Within PBE0-D3(BJ)//ωB97X-D3(BJ), the gas-phase dissociative ionization e⁻ + GeCl3Br → GeCl2Br + Cl⁺ + 2 e⁻ (remark: not checked against measurements) is found to have a thermodynamic threshold (T = 0 K) of 16.64 eV.

A surface O atom (bonded to H and Al, and to Ti of the adsorbate; 0.7 Å below the adsorbate-free surface's top heavy atom) beside intact adsorbed TiI4 on OH-terminated amorphous Al₂O₃ (7.2 OH nm⁻²) (adsorbed at an areal density of 0.90/nm²) was studied in r2SCAN on r2SCAN+rVV10 geometries (remark: one small patch, and a learned potential made the glass; the surface is metastable, as it has a lower form; partly dissociated, with a bond stretched by over 18%; a bond of the surface opens), where its Bader atomic charge q(O) in the electronic ground state equals -1.36 e and its final-state Bader charge of O, including the core-hole charge equals -0.93 e.

Intact adsorbed CH3F on bare (0001)-oriented ruthenium surface (adsorbed at an areal density of 0.99/nm²) was studied in r2SCAN on r2SCAN+rVV10 geometries, where its adsorbate-modified work function equals 4.38 eV.

The reaction N-H* + MoF6 → N-MoF5* + HF on amorphous Si3N4 with 4.3 F and 4.3 NH per nm² (1.16 nm² cell, gas at 10 Pa) was studied in transition-state theory on optB88-vdW//r2SCAN+rVV10 (remark: r2SCAN+rVV10 missed its lab check on sticking probabilities; its edge-sharing tetrahedra may be unusually reactive; one patch of a glass that a learned potential made; the slab has a lower form; with estimated vibrations), where its base-10 logarithm of the per-site net rate in s⁻¹ at 150 °C, assuming no competing reactions equals -5.9, its base-10 logarithm of the per-site net rate in s⁻¹ at 250 °C, assuming no competing reactions equals -4.9, its base-10 logarithm of the per-site net rate in s⁻¹ at 350 °C, assuming no competing reactions equals -4.1 and its base-10 logarithm of the per-site net rate in s⁻¹ at 450 °C, assuming no competing reactions equals -3.5.

Within r2SCAN, Be-doped GaAs (F-43m, 8.1×10²⁰ cm⁻³, 3.7% of Ga sites substituted) (neutral dopants in a periodic supercell, lattice constants fixed at the undoped r2SCAN values, -43m site symmetry) (remark: not checked against measurements) is found to have a mean nearest-neighbour distance of beryllium of 2.305 angstrom, a displacement Δr of Be relative to the host lattice site of 0.00 angstrom and a mean radius R1 of the replaced atom's first coordination shell in the dopant-free host of 2.454 angstrom.

Within DD-PBE0, Cl on O's site in amorphous In-Zn oxide (In:Zn = 2:1) (at an O site originally bonded to In at 2.11 Å, In at 2.14 Å, In at 2.16 Å, Zn at 2.39 Å, Fermi level at the conduction band minimum, against ½Cl2 and ½O2) (remark: a learned potential made the glass; not checked against measurements; one site in one model) is found to have an E^f (q = +1) of 1.45 eV.

An In atom (neighbours O at 2.04, 2.05, 2.17, 2.35 and 2.52 Å; nearest metal Zn at 3.05 Å; 2.82 Å from the defect) at an O vacancy (charge +1; the missing O was bonded to 3 In and 1 Ga; nearest metals Ga at 2.2 Å, In at 2.3 Å, In at 2.4 Å, In at 2.8 Å and In at 3.0 Å) in low-density non-crystalline InGaZnO₄ (mass density 5.53 g/cm³) was studied in LAK on r2SCAN geometries (remark: a learned potential made the glass; this form is never the stable one in HSE06), where its site-projected s spin magnetisation (PAW sphere) equals -0.001 electrons, its p spin population ρp inside the atom's PAW sphere equals 0.007 electrons and its on-site d spin population (PAW sphere) equals 0.008 electrons.

the gas-phase dissociation Sb(OMe)2⁺ → Sb(OMe) + OCH3⁺ (rearranged) was studied in ωB97M-V//ωB97X-D3(BJ) (remark: not checked against measurements), where its E_diss at 0 K equals 2.99 eV.

Within r2SCAN, beryllium and hafnium co-doped AlN, hexagonal BN-like polymorph with planarity enforced, 4.17% and 4.17% of cation sites respectively (stress-free, Al₄₄Be₂Hf₂N₄₈ SQS supercell, one configuration) (remark: not checked against measurements) is found to have an a lattice parameter of 3.298 angstrom and a unit-cell dimension along the c axis of 4.185 angstrom.

P on O's site in α-quartz SiO2 (space group P3221) (net spin 0 μB at charge +5 and 1 μB at charge +4) was studied in HISS (remark: it has rearranged away from the named sites; an unsure charge correction; such values missed their lab check), where its Franck–Condon shift dFC in charge state +5, from the geometry of charge state +4 equals 1.88 eV and its Franck–Condon shift dFC in charge state +4, from the geometry of charge state +5 equals 3.23 eV.

Within r2SCAN+rVV10, monolayer MoS2, after adsorbing 11.5 F per nm² (1.40 nm² cell) (remark: a rebuilt layer, which a real surface needn't reach; from a provisional projection; its electronic state is in doubt) is found to have an average F-Mo ICOHP for added F bonded to 1 Mo (at least one of them more than 0.6 Å above the F) of -6.01 eV and an average ICOBI-derived bond order between added F and its bonded Mo neighbors (1 in all, at least one more than 0.6 Å above it) of 0.78.

Within transition-state theory on optB88-vdW//r2SCAN+rVV10, the reaction O-H* + Ru(acac)2(CO)2 → O-Ru(acac)(CO)2* + Hacac (Ru(acac)2(CO)2 = bis(acetylacetonato)dicarbonylruthenium) on Cu₂O(100) with 5.6×10¹⁴ cm⁻² bridging OH (copper native oxide model) (1.43 nm² periodic slab, gas held at 10 Pa) (remark: r2SCAN+rVV10 missed its lab check on sticking probabilities; a higher saddle may lie on the way; an unconfirmed saddle; from a constrained structure, not a true saddle) is found to have a base-10 logarithm of the per-site net rate in s⁻¹ at 150 °C, assuming no competing reactions of -4.7, a base-10 logarithm of the per-site net rate in s⁻¹ at 250 °C, assuming no competing reactions of -4.5, a base-10 logarithm of the per-site net rate in s⁻¹ at 350 °C, assuming no competing reactions of -4.4 and a base-10 logarithm of the per-site net rate in s⁻¹ at 450 °C, assuming no competing reactions of -4.3.